{"compound": "tungsten silicide (WSi2)", "space_group": "I4/mmm, no. 139", "system": "C11b, [100](011) shear, all other σij = 0", "method": "GGA-PBEsol", "remark": "past the first instability in r2SCAN", "τ_true at shear strain γ = 17.5% [GPa]": 27.8, "τ_true at shear strain γ = 19.2% [GPa]": 27.5, "τ_true at shear strain γ = 21% [GPa]": 25.8}
{"compound": "Pt", "space_group": "Fm-3m, no. 225", "system": "under (110)[001] shear, all other stress components relaxed", "method": "r²SCAN", "remark": "a lower, probably false magnetic state was set aside; sensitive to the electronic smearing", "τ_true at shear strain γ = 1.4% [GPa]": 0.71, "τ_true at shear strain γ = 3.5% [GPa]": 1.77}